1. fluorinated bixbyite In2O3(111) surface (3.4 bridging F/nm²), surface In atom (bonded to 5 O, and to Cl of the adsorbate; 1.6 Å below the adsorbate-free surface's top heavy atom) beside reacted HCl (split into Cl (on In) and H (on O)), coverage 0.56 per nm²: r²SCAN+rVV10 (remark: other products may be lower) minimum bond distance r_min(In–O) 2.07 Å, maximum In–O bond length 2.28 Å, In–Cl(ads) bond length 2.63 Å